At the WC level, the (11-20) surface plane of ordered Ta0.5Nb0.5C (space group R-3m, #166) (7.9 Å thick film) shows a vacuum work function of 3.8 eV.
According to r²SCAN, the (11-20) surface of AlB2-type MgB2 (space group P6/mmm) (7.7 Å film) has a vacuum work function of 4.5 eV.
At the PBEsol level, the (001) surface plane of HfSe4V (space group P21/c, #14) (6.0 Å thick film) shows a vacuum work function of 5.1 eV.
At the PBE level, the (110) surface plane of ordered RuGa0.5Al0.5 (space group P4/mmm, #123) (6.3 Å thick film) shows a vacuum work function of 4.5 eV.
According to r²SCAN, the (010) surface plane of GeNiPd (space group Amm2, #38) (5.5 Å thick film) has a vacuum work function of 4.7 eV.
At the LDA level, the (110) surface plane of Nb2PtRu (space group P4/mmm, #123) (4.0 Å thick film) shows a vacuum work function of 4.3 eV.
According to PBE+D3(BJ), a sheet of HfSeTe (space group P3m1, #156) (N = 2 layers) (remark: doubtful) has a vacuum work function of 4.8 eV.
At the PBEsol level, the (11-20) surface of WC-type TaC (space group P-6m2) (7.6 Å film) shows a vacuum work function of 4.0 eV. When TaC (Fm-3m) is measured, the work function is 3.8 eV.
At the LDA level, the (010) surface plane of ordered RhSi0.5Ge0.5 (space group Pmc21, #26) (19.3 Å thick film) shows a vacuum work function of 4.9 eV.
At the WC level, the (100) surface of PtNiGe2 (space group Pmn21) (5.4 Å film) shows a vacuum work function of 4.6 eV.
At the PBE level, the (100) surface plane of O4TiV (space group I-4m2, #119) (7.5 Å thick film) shows a vacuum work function of 4.7 eV.
At the PBE level, the (010) surface plane of Co2FePt3 (space group C2/m, #12) (5.7 Å thick film) shows a vacuum work function of 5.0 eV.
According to PBEsol, a (11-20) film of sodium bismuth disulfide (slab thickness ca. 8 Å, Miller indices {110} in the underlying cubic lattice, Ti substitution at the outermost Bi positions) has a vacuum work function of 3.5 eV.
According to PBEsol, a sheet of Ta3Te5S (remark: doubtful) has a vacuum work function of 4.6 eV.
At the PBEsol level, the (010) surface plane of B2FeNi (space group Pmc21, #26) (11.7 Å thick film) shows a vacuum work function of 5.2 eV.
According to PBEsol, a (110) film of Sn (about 10 Å thick, with In for the outermost Sn) has a vacuum work function of 4.1 eV.
According to PBE, the (010) surface plane of manganese(II) pyrovanadate (space group C2/m, #12) (12.8 Å thick film) has a vacuum work function of 4.5 eV.
According to PBEsol, the (100) surface plane of N5Sc4Y (space group C2/m, #12) (4.6 Å thick film) has a vacuum work function of 3.8 eV.
At the PBEsol level, the (110) surface plane of rock-salt zirconium(III) nitride (space group Fm-3m, #225) (6.4 Å thick film) shows a vacuum work function of 3.0 eV. Experiment gives ZrN (Fm-3m) a work function of 3.9 eV.
At the PBEsol level, the (11-20) surface plane of AgAl2Ni (space group R-3m, #166) (5.6 Å thick film) shows a vacuum work function of 4.3 eV.
At the PBE level, the (001) surface plane of rock-salt hafnium(III) nitride (9.1 Å thick film) shows a vacuum work function of 2.3 eV. In experiments on HfN (Fm-3m), the work function is 3.7 eV.
At the PBEsol level, the (110) surface plane of Cu2NbTi (space group P4mm, #99) (6.6 Å thick film) shows a vacuum work function of 4.5 eV.
At the PBEsol level, the (001) surface plane of protactinium dicarbide (space group I4/mmm, #139) (15.2 Å thick film) shows a vacuum work function of 4.6 eV.
According to PBE, the (11-20) surface plane of CNbTa (space group P3m1, #156) (4.7 Å thick film) has a vacuum work function of 3.6 eV.
According to SCAN, the (110) surface plane of alpha-wolfram (6.7 Å thick film) has a vacuum work function of 4.9 eV. In experiments on the (110) surface of W (Im-3m), the work function is 5.25 eV ((110) face, clean surface before Cs exposure).
At the PBE level, the (110) surface plane of BCoNi (space group Fmmm, #69) (3.6 Å thick film) shows a vacuum work function of 4.6 eV.
According to PBE, the (010) surface of MgAl2 (space group Cmmm) (6.3 Å film) has a vacuum work function of 3.9 eV.
At the PBEsol level, a (10-10) film of AuGaZn (≈12-Å-thick layer, indices in the ordered crystal's lattice basis) shows a vacuum work function of 4.7 eV.
At the AM05 level, the (001) surface plane of palladium diantimonide (space group Pa-3, #205) (6.5 Å thick film) shows a vacuum work function of 4.5 eV.
At the r²SCAN level, the (100) surface plane of γ-CuTi (4.7 Å thick film) shows a vacuum work function of 3.7 eV.
According to r²SCAN, the (100) surface plane of Al5Co2Rh3 (space group C2/m, #12) (6.0 Å thick film) has a vacuum work function of 4.5 eV.
At the LDA level, the (100) surface plane of MgW (space group Cmmm, #65) (10.1 Å thick film) shows a vacuum work function of 3.2 eV.